First-principles data

Sc-Zr-Zn compound ScZrZn2, (010)-cut slab, thickness ≈ 14 Å, indexed as {110} in the underlying cubic cell by SOGGA => density of states within about 0.2 eV of the Fermi level 0.906 states/eV per atom
Pd-Au-In compound PdAu6In2 in C2/m by optB88-vdW => density of states within about 0.2 eV of the Fermi level 0.290 states/eV per atom
V5CoPt4 in P4/mmm, (110) surface, 7.5 Å film by PBEsol => density of states within about 0.2 eV of the Fermi level 1.318 states/eV per atom
Ta-V-W compound Ta3VW2 in P4/mmm by SOGGA => density of states within about 0.2 eV of the Fermi level 1.043 states/eV per atom
neodymium cobalt boride (NdCo2B2) in I4/mmm by PBEsol+U => density of states within about 0.2 eV of the Fermi level 0.401 states/eV per atom, spin polarisation near the Fermi level 3.28 %, largest spin moment on one atom 2.873 μB
Mg2PdAu6 in C2/m, (010) surface, 7.9 Å film by r²SCAN+SOC (remark: doubtful) => density of states within about 0.2 eV of the Fermi level 0.335 states/eV per atom
ruthenium boride (RuB) in P-6m2, (11-20) surface plane, 9.9-Å-thick slab by PBEsol => density of states within about 0.2 eV of the Fermi level 0.460 states/eV per atom
Mg-Ti-Ni compound Mg3TiNi4 in P4/mmm, (110) surface plane, 4.2-Å-thick slab by HSE06 => density of states within about 0.2 eV of the Fermi level 0.487 states/eV per atom
Ta-Mo compound Ta5Mo in Cmmm, (010) surface plane, 6.9-Å-thick slab by HSE06 => density of states within about 0.2 eV of the Fermi level 0.947 states/eV per atom
Ca-Pd-In-Sn compound Ca2Pd4InSn, (10-10)-cut slab, approx. thickness 8 Å, Mg instead of the outermost Ca by PBEsol => density of states within about 0.2 eV of the Fermi level 0.452 states/eV per atom
Sc4NiCu3 in P4/mmm, (110) surface, 4.5 Å film by PBEsol => density of states within about 0.2 eV of the Fermi level 1.024 states/eV per atom
calcium cobalt nickel germanide (CaCoNiGe2) in I-4m2, (100) surface plane, 7.9-Å-thick slab by optB88-vdW => density of states within about 0.2 eV of the Fermi level 0.725 states/eV per atom, spin polarisation near the Fermi level -13.19 %, largest spin moment on one atom 0.624 μB